1. Al₃PAsSb in No. 44: revPBE theoretical smallest direct gap 1.176 eV
2. Ti3CN in R-3: DFT (PBEsol) density 4.984 g/cm³, mean distance to the nearest neighbour 2.077 Å, lattice constant a 5.199 Å, lattice constant c 14.48 Å, mean distance from the Ti site to its 4 nearest neighbours 2.102 Å